Computed values

At the r2SCAN+rVV10//rev-vdW-DF2 level, Pt(CH<sub>3</sub>)<sub>3</sub> dissociation into Pt(CH<sub>3</sub>)<sub>2</sub> and CH<sub>3</sub> on the Si-terminated (011) surface of PtSi (lattice axes b < a < c) (remark: the same calculation in rev-vdW-DF2 missed its lab check; no saddle was found on the path) shows an energy barrier of the proposed pathway from the adsorbed reactant of 0.00 eV.